First-principles data

YCu3V4O12 [Im-3] was studied in r²SCAN, where its computed band-gap energy equals 0.0 eV.

monoclinic VBO4 [P2_1/c] was studied in r²SCAN, where its atomic volume equals 15 Å³ per atom.

Within r²SCAN, tetragonal Ni5GeTe2 [I4/mmm] is found to have a net magnetic moment μ of 0.0 Bohr magnetons per atom.

KZr3N4 [R-3m] was studied in r2SCAN+rVV10, where its average surface energy γ_avg of the Wulff particle equals 1.14 J/m², its surface area fraction of the dominant form on the equilibrium crystal shape equals 61 %, its ECS flatness equals 1.88, its elongation of the equilibrium morphology equals 1, its ECS sphericity equals 0.80 and its formation energy ΔEf for a 5 nm crystallite equals -1.551 eV/atom.

Within r²SCAN, tetragonal PtZn3 [I4/mmm] is found to have a ΔEf of -0.4 eV/atom.

Within r²SCAN, PtAl3 [Pnma] is found to have an atomic volume of 16 Å³ per atom.

an orthorhombic SrIrAl4(102) slab [Pmma] was studied in r²SCAN, where its vacuum work function equals 3.4 eV.

Within r²SCAN, an orthorhombic CdCoO3(012) slab [Pnma] is found to have a surface energy of 0.9 J/m².

NiPd4Pt8Al [R-3m] was studied in r²SCAN, where its calculated density equals 16.63 g/cm³, its energy above the convex hull of competing phases equals 43 meV atom⁻¹, its cohesion energy equals 5.23 eV/atom and its total DOS at the Fermi energy equals 1.12 per eV per atom.

Within r2SCAN+U, FeAsO3 [Pnma] is found to have a max. atomic moment of 3.97 μ_B, a saturation magnetic polarisation Js of 0.00 T and an energy of the lowest non-ferromagnetic order relative to the ferromagnetic state of -106 meV per magnetic atom.

tetragonal ordered In0.5Al0.5P [I-42d] was studied in a search for surface states (r2SCAN) (remark: may differ on a face or cut of like energy), where its computed energy range of the band gap covered by surface states equals 0.32 eV, its computed extension of filled surface states into the gap from the valence band edge equals 0.00 eV and its computed extent of unoccupied surface states into the band gap equals 0.32 eV.

trigonal GaTiTeSe2Cl [P-3m1] was studied in r2SCAN+D4, where its atomic volume equals 26 Å³ per atom.

Within r²SCAN, hexagonal ordered Ta0.5Nb0.5C [P6_3/mmc] is found to have an energy above the convex hull of competing phases of -12 meV atom⁻¹ and a total DOS at the Fermi energy of 0.17 per eV per atom.

A neutral V_{N} center in monoclinic Li12Mg3Hf2Zr7N18 [C2/m] was studied in r²SCAN, where its total magnetic moment change ΔM upon vacancy formation equals 0.00 μ_B.

Within r2SCANh, orthorhombic CuBe11Se12 [Fdd2] (remark: the magnetic order is undecided) is found to have a net magnetic moment μ of 0.0 Bohr magnetons per atom.

Within BEEF-vdW, on RPBE's structures, a tetragonal RhIrCu2(001) slab [P4mm] (slab: large) is found to have a BEEF-vdW oxygen adsorption energy E_ads of 0.90 eV, a CO adsorption energy (BEEF-vdW) of -0.94 eV and a BEEF-vdW adsorption energy difference E_ads(O) − E_ads(CO) of 1.84 eV.

orthorhombic Mn8Fe6Si4Bi5 [Cmmm] was studied in r2SCAN, with faces that a learned potential relaxed and DFT didn't, where its 5 nm particle formation energy from slabs optimized with a machine learning potential rather than DFT equals 0.156 eV/atom.

Within r2SCAN+rVV10, orthorhombic Ba2AgInTe3 [Cmce] is found to have a computed band-gap energy of 0.4 eV.

trigonal AgZn2ScO4 [P-3m1] was studied in r²SCAN, where its ΔEf equals -2.1 eV/atom.

Within PBEsol, an orthorhombic Th2RhCu2(111) slab [Cmcm] is found to have a surface energy of 1.4 J/m².

Within LDA against the same mixture relaxed again, cubic CaTaN2 [Fd-3m] (compare: mixture) is found to have a formation energy with respect to competing phases (LDA) of -64 meV atom⁻¹.

Within r²SCAN, a dilute O solute in Zr3Al3C5 [P63/mmc] is found to have a solution energy of O on the C site of -4.20 eV, a solution energy of O on the C site at saturation of 1.19 eV and a relaxation volume of O on the C site of -1.3 Å3.

Within HSE06, cubic LiAc3GeTe3 [I4_132] is found to have a computed Eg^dir of 0.63 eV.

Within r2SCAN+rVV10, orthorhombic Ta8InTe [Cmcm] is found to have a bulk elastic modulus of 138 GPa.

tetragonal K2ThRu4Si2P2 [I4/mmm] was studied in r2SCAN+rVV10, where its calculated density equals 5.39 g/cm³, its cohesion energy equals 5.48 eV/atom and its total DOS at the Fermi energy equals 0.395 per eV per atom.

a cubic LiAlC(110) slab [F-43m] was studied in r2SCAN+rVV10, where its E_vac − E_VBM equals 3.7 eV.

Within r²SCAN, a tetragonal LaRhPdSi2(112) slab [I-4m2] is found to have a surface energy of 1.3 J/m².

Within r²SCAN, tetragonal BiOSe [I4/mmm] is found to have an electronic part of the relative permittivity at the r²SCAN level of 11.22.

Within r²SCAN, an orthorhombic CuSiAsTe(010) slab [Pmn2_1] (slab: large) is found to have a DFT-r2SCAN adsorption energy of atomic hydrogen of 0.51 eV.

Within r2SCAN+rVV10, Zn4GeTe5 [I-4] is found to have an atomic volume of 30 Å³ per atom.

orthorhombic MnGeO4 [Cmmm] was studied in r2SCAN+rVV10, where its ΔEf equals -2.0 eV/atom.

Within r²SCAN, trigonal Li2In [P-3m1] is found to have a minimum site-exchange energy of two unlike atoms of 0.32 eV.